First-principles data

At the r2SCAN+SOC level, Pd8AuIn2 (C2/m) (remark: doubtful: it includes the strain energy of another functional's geometry) shows a ΔHf of -0.36 eV atom⁻¹.
According to r²SCAN, ordered BaLaSb₀.₅As₀.₅ (Cmcm) has a ΔHf of -1.08 eV atom⁻¹.
At the r²SCAN level, Sr2ZrMnO6 (Fm-3m) (remark: not the ground state) shows a ΔHf of -3.12 eV atom⁻¹.
At the GGA-PBEsol level, BiHoPd (F4̄3m) shows a ΔHf of -0.90 eV atom⁻¹.